First-principles data

Calculations on the Mo(CH₂CHCH₂)₂ + H → Mo(CH₂CHCH₂) + CH₃CHCH₂ reaction with all species adsorbed on Mo(110) with r²SCAN+rVV10//rev-vdW-DF2 (remark: this method puts whole depositions too far uphill) yield a reaction energy at infinite separation of the adsorbed species of 1.13 eV.